Simulation summary

Formula  Space group  System  Method  Remark  Result
Bi₃SbTe₆  R-3m  magnesium at an interstitial site, atomically ordered alloy, each species in equilibrium with its pure elemental phase  HSE  a lower state may be missing; not checked against measurements  formation energy (E_F = E_g/2) -1.06 eV; most stable charge state with the Fermi level at midgap 2 e; defect formation energy at the valence band maximum (q = +2) -1.78 eV
ordered Mg₀.₇₅Cd₀.₂₅Te  P-43m  niobium substitutional on magnesium, atomically ordered alloy, each species in equilibrium with its pure elemental phase  rev-vdW-DF2 with HSE06 band edges  not checked against measurements  formation energy (E_F = E_g/2) 3.27 eV; most stable charge state with the Fermi level at midgap 1 e
ordered Ga₀.₅Al₀.₅Sb  P-4m2  argon at an interstitial site, atomically ordered alloy, each species in equilibrium with its pure elemental phase  r2SCAN+rVV10 with HSE06 band edges  a lower state may be missing; not checked against measurements  formation energy (E_F = E_g/2) 3.07 eV; most stable charge state with the Fermi level at midgap 0.00 e
rhombohedral TiBaO₃  R3m  calcium substitutional on titanium, μ_i = μ_i(pure element) for every species  r2SCAN with HSE06 band edges  not checked against measurements  formation energy (E_F = E_g/2) 3.47 eV; most stable charge state with the Fermi level at midgap -2 e
galena (PbS)  -  molybdenum substitutional on lead, μ_i = μ_i(pure element) for every species  r2SCAN+rVV10 with HSE06 band edges  not checked against measurements  formation energy (E_F = E_g/2) 1.00 eV; most stable charge state with the Fermi level at midgap 1 e
sphalerite ZnTe  -  platinum at an interstitial site, μ_i = μ_i(pure element) for every species  rev-vdW-DF2 with HSE06 band edges  a lower state may be missing; not checked against measurements  formation energy (E_F = E_g/2) 1.56 eV; most stable charge state with the Fermi level at midgap 0.00 e
YAG (Al₅Y₃O₁₂)  Ia-3d  gold substitutional on yttrium, μ_i = μ_i(pure element) for every species  r2SCAN with HSE06 band edges  not checked against measurements  formation energy (E_F = E_g/2) 11.25 eV; most stable charge state with the Fermi level at midgap -1 e
alpha-As₂Te₃  C2/m  silicon at an interstitial site, μ_i = μ_i(pure element) for every species  rev-vdW-DF2 with HSE06 band edges  a lower state may be missing; the guest may have taken a host atom's site; not checked against measurements  formation energy (E_F = E_g/2) 0.56 eV
ordered In₀.₂₅Al₀.₇₅P  P-43m  palladium substitutional on aluminum, atomically ordered alloy, each species in equilibrium with its pure elemental phase  rev-vdW-DF2 with HSE06 band edges  not checked against measurements  formation energy (E_F = E_g/2) 2.55 eV; most stable charge state with the Fermi level at midgap 0.00 e
inverse spinel SnZn₂O₄  P4₁22  scandium substitutional on zinc, Wyckoff 4a site with 6 O neighbours, mean distance 2.13 Å, chemical potentials set to the elemental phases  HSE  a hybrid suits this metal reservoir poorly; not checked against measurements  formation energy (E_F = E_g/2) -6.07 eV; most stable charge state with the Fermi level at midgap 1 e; defect formation energy at the valence band maximum (q = +1) -7.72 eV
α-MoO₃  Pnma  selenium substitutional on oxygen, Wyckoff 4c, CN = 1 (Mo), d_avg = 1.67 Å, μ_i = μ_i(elemental phase)  rev-vdW-DF2 with HSE06 band edges  not checked against measurements  formation energy (E_F = E_g/2) 2.37 eV; most stable charge state with the Fermi level at midgap 4 e
InAl7N8  Cm  Au on In's site, an ordered alloy, with the pure elements as reservoirs  rev-vdW-DF2 with HSE06 band edges  not checked against measurements  formation energy (E_F = E_g/2) 4.38 eV; most stable charge state with the Fermi level at midgap -1 e
ordered Ga₀.₁₂₅Al₀.₈₇₅N  Cm  potassium substitutional on aluminum, ordered compound, not a random alloy, Wyckoff site 2a, 4 × N at d_avg = 1.90 Å, Δμ_i = 0 for every element i (relative to the pure element)  HSE  a lower state may be missing; not checked against measurements  formation energy (E_F = E_g/2) 8.32 eV; most stable charge state with the Fermi level at midgap -2 e; defect formation energy at the valence band maximum (q = 0) 9.80 eV; defect formation energy at the valence band maximum (q = -1) 11.37 eV; defect formation energy at the valence band maximum (q = -2) 13.55 eV
ordered Mg₀.₅Zn₀.₅O  Pmc2₁  gadolinium substitutional on zinc, atomically ordered alloy, each species in equilibrium with its pure elemental phase  rev-vdW-DF2 with HSE06 band edges  the guest's 4f shell is frozen; not checked against measurements  formation energy (E_F = E_g/2) -4.04 eV; most stable charge state with the Fermi level at midgap 1 e
ordered Ga₀.₇₅Al₀.₂₅P  P-43m  sodium substitutional on gallium, atomically ordered alloy, each species in equilibrium with its pure elemental phase  r2SCAN with HSE06 band edges  not checked against measurements  formation energy (E_F = E_g/2) 2.46 eV; most stable charge state with the Fermi level at midgap -2 e
zeta-Nb₂O₅  -  fluorine at an interstitial site, μ_i = μ_i(pure element) for every species  rev-vdW-DF2 with HSE06 band edges  a lower state may be missing; not checked against measurements  formation energy (E_F = E_g/2) -0.18 eV; most stable charge state with the Fermi level at midgap -1 e
cubic AlP  -  gold substitutional on aluminum, μ_i = μ_i(pure element) for every species  HSE  not checked against measurements  formation energy (E_F = E_g/2) 3.24 eV; most stable charge state with the Fermi level at midgap -1 e; defect formation energy at the valence band maximum (q = +1) 3.20 eV; defect formation energy at the valence band maximum (q = 0) 3.39 eV; defect formation energy at the valence band maximum (q = -1) 4.38 eV; defect formation energy at the valence band maximum (q = -2) 5.98 eV
cubic Dy₂O₃  -  silicon at an interstitial site, μ_i = μ_i(pure element) for every species  rev-vdW-DF2 with HSE06 band edges  a lower state may be missing; an unsure finite-size correction; the guest's 4f shell is frozen; not checked against measurements  formation energy (E_F = E_g/2) 0.75 eV
ordered Ga₀.₂₅Al₀.₇₅P  P-43m  nickel at an interstitial site, atomically ordered alloy, each species in equilibrium with its pure elemental phase  HSE  a lower state may be missing; a hybrid suits this metal reservoir poorly; not checked against measurements  formation energy (E_F = E_g/2) 0.86 eV; most stable charge state with the Fermi level at midgap 0.00 e; defect formation energy at the valence band maximum (q = +1) -0.24 eV; defect formation energy at the valence band maximum (q = 0) 0.86 eV
ordered AlSb₀.₅As₀.₅  P-4m2  tellurium substitutional on antimony, atomically ordered alloy, each species in equilibrium with its pure elemental phase  r2SCAN+rVV10 with HSE06 band edges  not checked against measurements  formation energy (E_F = E_g/2) -0.43 eV; most stable charge state with the Fermi level at midgap 1 e
Ta₃N₅  Cmcm  silver at an interstitial site, μ_i = μ_i(pure element) for every species  HSE  a lower state may be missing; not checked against measurements  formation energy (E_F = E_g/2) 0.94 eV; most stable charge state with the Fermi level at midgap 1 e; defect formation energy at the valence band maximum (q = +3) -0.30 eV; defect formation energy at the valence band maximum (q = +1) -0.20 eV
ordered ZnSe₀.₂₅S₀.₇₅  P-43m  tin substitutional on selenium, atomically ordered alloy, each species in equilibrium with its pure elemental phase  r2SCAN with HSE06 band edges  not checked against measurements  formation energy (E_F = E_g/2) 4.55 eV; most stable charge state with the Fermi level at midgap 0.00 e
corundum-type Ga₂O₃  -  cobalt substitutional on gallium, μ_i = μ_i(pure element) for every species  rev-vdW-DF2 with HSE06 band edges  not checked against measurements  formation energy (E_F = E_g/2) 2.26 eV; most stable charge state with the Fermi level at midgap 0.00 e
cubic TiSrO₃  Pm-3m  bismuth substitutional on titanium, μ_i = μ_i(pure element) for every species  HSE  a hybrid suits this metal reservoir poorly; not checked against measurements  formation energy (E_F = E_g/2) 8.21 eV; most stable charge state with the Fermi level at midgap 1 e; defect formation energy at the valence band maximum (q = +1) 6.54 eV